With hybrid DFT (HSE06), we obtain for substitutional Hf on the Al site (HfAl) in AlSb (aluminum antimonide) [F-43m] a distance from the Hf atom to its nearest neighbour, Sb (charge +1) of 2.80 Å, a displacement of the Hf atom from the lattice site (charge +1) of 0.12 Å, a distance from the Hf atom to its nearest neighbour, Al (charge -1) of 2.86 Å and a displacement of the Hf atom from the lattice site (charge -1) of 2.42 Å.